Computed values

r2SCAN gives the recoil ejection of S from the surface of initially clean Mo(110) with 4.8 S atoms added per nm² (outermost surface S, 3-fold coordinated to Mo, kicked straight out along the normal, lateral cell area 0.84 nm², 0 K) a mean length of its S-Mo bonds to the surface (before the kick) of 2.42 Å, a Bader charge of the kicked S (before the kick) of -0.70 e and a mean Bader charge of the Mo bonded to it (before the kick) of 0.35 e.
rev-vdW-DF2 on r2SCAN+rVV10 geometries predicts that the reaction Si-Si + HCl → Si-Cl + H-Si of one molecule with one Si-Si bond in hydrogenated a-Si containing 10 atomic percent hydrogen (represented by H12Si108) (scission of a representative 2.37 Å Si–Si bond, attacked end attached to 4 Si, leaving end to 4 Si at 90°, 96° and 116° relative to the scissile bond) (remark: the same calculation in r2SCAN+rVV10 missed its lab check on reaction energies; a learned potential made the glass; some cells of the glass have a lower form; the molecule splits at another bond first) has a reaction energy (from the free gas and the empty glass, negative if favourable) of 0.89 eV.
r2SCAN gives titanium at the coincidence-lattice interface between Ru(0001) and the N-terminated (0001) face of WC-type TaN (Γ = 1/1.01 atoms/nm², 16:13 interface supercell, twisted by 13.9°, TaN lattice strained 2.2% and 2.2%) (remark: this method missed its lab check; an idealized interface, with no sites tried inside the TaN; the fracture surfaces are metastable) a Rice-Wang change in the work of separation per solute atom (negative if embrittling) (solute on the Ru fracture surface) of 1.72 eV and a change in the work of separation per area (solute on the Ru fracture surface) of 0.27 J/m².
rev-vdW-DF2//r2SCAN+rVV10 predicts that the etch step *TaBr + *Br → TaBr2(g) (the Ta is an adatom, and takes Br from the terrace) on Ta(110) bearing 3.3 terrace Br per nm² (1.23 nm² surface cell) (remark: not checked against measurements; its electronic state is in doubt) has a reaction energy (to the adsorbed products, before desorption) of 0.35 eV and a reaction energy (to the adsorbed product in its lowest form found) of 0.00 eV.
HSE06 on r2SCAN+rVV10 geometries gives a substrate-free ZrO2 film 7 cation layers thick, cut parallel to the (011) plane of the non-polar Pbcn crystal (indices in the a, b, c = 5.0, 5.6, 5.2 Å setting, adsorbate-free) (remark: not checked against measurements; the Pbcn crystal isn't quite a minimum; it may have no barrier to the lower form; only metastable; the k-mesh can miss a band edge) an electron affinity (from the bulk band edge, mean of both faces) of 0.87 eV.
binary-encounter-Bethe (BEB) theory on G0W0 levels//ωB97X-D3(BJ) predicts that gaseous nacnac (name: the neutral radical of the N,N'-dimethyl-2,4-pentanediiminato ligand) (remark: this method missed its lab check) has a peak total electron-impact ionization cross section of 23.5 Å².
r2SCAN+rVV10 gives rock salt ZnO with Se on 4.17% of the anion sites (stress-free, Zn48O46Se2 cell) (remark: this method missed its lab check) an energy relative to the wurtzite phase of 214.8 meV per formula unit.
PBEsol predicts that N interstitial in an amorphous ZrO2 stack sandwiched between TiN(001) electrodes, with 5.2 more O atoms per nm² (interface #1, 0.9 Å from the electrode's outermost atomic layer, 8.6×10¹³/cm²) (remark: one site in one model; only its sign was checked against measurements) has a shift of the electron barrier (positive if the effective work function rises) of -0.05 eV.
HSE06 predicts that C on O's site in hexagonal La2O3 (P-3m1) (net spin 1 μB at charge +5 and 0 μB at charge +4, in a metastable form at charge +4) (remark: one charge is never the lowest (negative U); an unsure charge correction; such values missed their lab check) has an emission width at 0 K (electron capture at charge +5) of 0.52 eV.
r2SCAN+rVV10 predicts that La,Ce-codoped polar orthorhombic (Pca2_1) Hf0.5Zr0.5O2 with La on 6.25% and Ce on 3.12% of the cation sites and compensating vacancies on 1.56% of the O sites (σ = 0, Zr15Hf14La2CeO63 SQS (one configuration), lowest path found for P reversal of 32 f.u., no constraint on the path) has a volume per cation site (at the transition state) of 34.45 Å³ and a calculated band gap (at the transition state) of 2.63 eV.
LAK ΔSCF on r2SCAN geometries predicts that an O atom (of a hydroxyl; neighbours Zn at 1.97 Å (which has 4 O), Zn at 2.06 Å (4 O), Ga at 2.10 Å (5 O); H at 0.984 Å; 0.98 Å from the defect) at interstitial H (charge +1; as a hydroxyl; nearest metals Zn at 2.3 Å, Zn at 2.5 Å, Ga at 2.7 Å, Ga at 3.0 Å and In at 3.0 Å) in a-InGaZnO4 model prepared by cooling at 270 K/ps (remark: a learned potential made the glass; without the cell's charged background, about 0.2 eV higher per unit of positive charge) has a core-level O 1s binding-energy shift (relative to its element's mean in the defect-free film) of 1.59 eV.
PBE0-D3(BJ)/SMD//B3LYP-D4 predicts that the aqueous cleavage of the Hf-N bond of Hf(OH)3-NH2 (a cluster model of the oxidised surface of a nitride of Hf) by H2O2 (keeping its O-O bond) (3 further explicit waters, etchant at 1 mol/L, a path on which the metal first binds the new group) (remark: this method missed its lab check; includes the metal's uptake of water; the metal may hold too few waters) has a Gibbs energy of the third intermediate relative to the separated reactants (with the bond whole and a new group other than water on the metal, 25 °C) of -118.8 kJ/mol, a Gibbs energy of the fourth transition state relative to the separated reactants (Hf-N breaks, 25 °C) of -71.2 kJ/mol and a Gibbs energy of the product complex relative to the separated reactants (25 °C) of -99.9 kJ/mol.
HSE06 ΔSCF on r2SCAN geometries gives a Zn atom (neighbours O at 1.97, 2.00, 2.08, 2.12 and 2.19 Å; nearest metal Zn at 2.91 Å) in amorphous indium zinc oxide with an atomic In:Zn ratio of 2:1 (defect-free, melt-quenched sample 5) (remark: not checked against measurements; a learned potential made the glass) a core-level Zn 2p binding-energy shift (relative to its element's mean in the defect-free film) of 0.15 eV.
rev-vdW-DF2 gives the reaction Rh(CH2CHCHCH2)(Cp)* → Rh(cyclo[CCHCHCHCH])(CH2CHCHCH2)* + H* on Rh(211) precovered with 7.3 CO per nm² (surface cell area 1.78 nm²) (remark: this method missed its lab check on clean surfaces' barriers; it binds differently on the clean surface) an energy of the transition state less that on the clean surface, both relative to the gas of 1.50 eV.
LC-ωPBE-D3(BJ)/SMD//B3LYP-D4 gives HF2⁻ attack on a Si(OSiH3)F2-OSiH3 cluster representing SiO2 with Si–O bond rupture in aqueous medium (no explicit water beyond the model, etchant concentration 1 mol·L⁻¹, secondary associative path (not the lowest found)) (remark: this method missed its lab check; rough, as a constrained structure stands in for a saddle; with so few waters the barrier may be far off) a Gibbs energy barrier at 25 °C (largest rise from the reactants or any minimum reached first) of 65.0 kJ/mol.
RPBE on rescaled r2SCAN geometries gives an unsupported 1.88-nm-thick nanosheet with (001) faces, made of iridium monosilicide (No. 62) (24 atomic planes, both surfaces ending in Si 0.89 Å above the adjacent Ir plane as cut) (remark: this method missed its lab check on elements' work functions) a work function of 4.71 eV.
HSE06 on r2SCAN geometries gives a Zn atom (bonded to 4 O; 2.46 Å from the defect) at an O vacancy holding two H (charge +2; as one H on metal and a hydroxyl; the missing O was bonded to 1 Ga and 3 Zn; nearest metals Ga at 1.8 Å, Zn at 1.9 Å, Zn at 2.5 Å, Ga at 3.2 Å and Zn at 3.2 Å) in amorphous Ga-Zn oxide (Ga:Zn = 1:5) (remark: such values missed their lab check; a learned potential made the glass) a quadrupole coupling C_Q of ⁶⁷Zn of -28.8 MHz.
r2SCAN ΔSCF on HSE06 geometries predicts that an O atom (bonded to 3 Al at 1.73 to 1.90 Å; 2.2 Å from the defect's centre; 2.4 Å into the amorphous Al2O3 from the interface) at an O vacancy (charge 0; 1.9 Å into the amorphous Al2O3 from the interface) in a stack of amorphous Al2O3 on bixbyite In2O3(001) (remark: atoms' shifts narrowly missed their lab check; one small model of the interface) has a core-level O 1s binding-energy shift (relative to the same atom without the defect) of -0.17 eV.
r2SCAN gives an ordered alloy with Rh substituting for 1 of 16 W atoms in wolfram (No. 229) (neutral W15Rh supercell, space group Pm-3m, uniaxial tension along [100], transverse stresses relaxed) a volume change (at 13.9% tensile strain) of 4.1 %, a volume change (at 15% tensile strain) of 4.2 %, a volume change (at 16.2% tensile strain) of 4.1 % and a volume change (at 17.5% tensile strain) of 3.9 %.
PBEsol gives anatase TiO2:Ga,Mo (2 Ga and 1 Mo at Ti sites, 16-formula-unit cell) (lowest-energy configuration found, zero stress) (remark: the same calculation in r2SCAN+rVV10 missed its lab check; these methods wrongly put other TiO2 phases below rutile) an energy relative to the rutile phase of -24.3 meV per formula unit.
optB86b-vdW on r2SCAN geometries predicts that Ge migration by the vacancy mechanism in MoP (P-6m2) (on Mo's site, paired with a vacancy of Mo, rich limits set by the pure elements or spontaneous vacancies, ignoring other compounds) (remark: the same calculation in r2SCAN missed its lab check; a structure wasn't relaxed in its final electronic state; an upper bound; diffusion in real samples may be far faster) has an activation energy of diffusion with equilibrium vacancies (Mo-rich) of 5.75 eV and an activation energy of diffusion with equilibrium vacancies (P-rich) of 4.37 eV.
r2SCAN gives a single additional In atom in tungsten monocarbide (No. 187) (kick-out configuration on an C site) a Bader charge of In of 0.10 e, a magnetic moment of In of 0 μB, a relaxation volume of 22.0 Å³, a shortest In-C distance of 2.07 Å and a shortest In-W distance of 2.34 Å.
HISS + transition-state theory with r2SCAN prefactors gives interstitial H in amorphous In-Ga-Zn-O with an In:Ga:Zn atomic ratio of 1:4:1 (independent structural model 5 with 174 atoms) (remark: a learned potential made the glass; the activation energy is too high, to judge by measurements) a log10 of the defect's diffusivity in cm²/s (at 300 °C, Fermi level at the conduction band minimum, with trapping at charge -1) of -14.1.
HSE06 predicts that F on O's site next to In on Hf's site in monoclinic HfO2 (P21/c) (charge +1, spin 1/2, on the O site with 3 Hf at a mean 2.08 Å, about C1 symmetry, nucleus: In with 6 O at 2.09 to 2.31 Å and 1 F at 2.38 Å, part of the defect, 2.2 Å from the atom with the most spin) (remark: the isotropic part lacks core polarization) has a principal ¹¹⁵In hyperfine value (smallest in size) of -79.3 MHz, a principal ¹¹⁵In hyperfine value (middle in size) of -82.1 MHz and a principal ¹¹⁵In hyperfine value (largest in size) of -85.4 MHz.